rev-vdW-DF2 gives the reaction MoOBr* → MoBr* + O* on Mo(110) (remark: this method missed its lab check; further bonds break past the saddle) an activation energy from the adsorbed reactant of 0.35 eV. RPBE//rev-vdW-DF2 gives the reaction NH3* → NH2* + H* on Ru(0001) precovered with 1.3 dmbd per nm² (1.59 nm² cell, dmbd: 2,3-dimethylbutadiene) an activation energy from the adsorbed reactant of 1.32 eV and an ETS − E(separately adsorbed products) of 1.38 eV. RPBE//rev-vdW-DF2 predicts that the reaction Rh(cod)(Cp)* → Rh(cyclo[CCHCHCHCH])(cod)* + H* on Rh(111) precovered with 1.3 (Cp) per nm² (1.57 nm² cell, cod: 1,5-cyclooctadiene) (remark: the reactant is unbound in this method, so this means little) has an activation energy from the adsorbed reactant of 0.40 eV. optB88-vdW//rev-vdW-DF2 gives the surface reaction cyclo[C(CH₂CH₃)CH₂CH₂CH₂CH₂](ads) → cyclo[C(CH₂CH₃)CH₂CH₂CH₂CH](ads) + H(ads) on Ir(111) (remark: the same calculation in rev-vdW-DF2 missed its lab check) an activation energy from the adsorbed reactant of 0.42 eV.